Simulation summary

[ωB97M-V//r²SCAN+rVV10] methylated amorphous SiO2 (a model of SiOCH), with 2.8 Si-CH3 and 1.4 OH per nm², reaction O-H* + HfCl4 → O-HfCl3* + HCl, 1.45 nm² cell (remark: r2SCAN+rVV10 missed its lab check on barriers; one patch of a glass that a learned potential made; the slab may have a lower form): activation barrier (from the adsorbed state) = 0.88 eV, transition-state energy (relative to the separated reactants) = -0.22 eV
[r²SCAN+rVV10] 2×1 reconstruction of the clean Si(001) surface, reaction SiH4(g) → SiH3* + H* (dissociative adsorption) at the two atoms of one dimer (bare Si and bare Si), cell cross-section 2.36 nm² parallel to the surface (remark: this method missed its lab check on barriers): activation barrier (from the adsorbed state) = 0.23 eV, transition-state energy (relative to the separated reactants) = -0.18 eV, reverse barrier = 2.04 eV